{"compound": "HfS3", "space_group": "P2_1/m, No. 11", "system": "In_S defect (site 3 of 3), 1-in-24 replacement", "method": "LDA", "calculated gap between filled and empty levels [eV]": 0.000}
{"compound": "BiCdClS2", "space_group": "C2/m, No. 12", "system": "neutral Va_Bi defect, simulation box of 30 atoms", "method": "PBEsol", "remark": "doubtful: the moment doesn't fit the electron count, so bands are partly filled on this k-mesh", "net spin moment of the cell [μB]": 2.714, "largest spin moment on one atom [μB]": 0.679}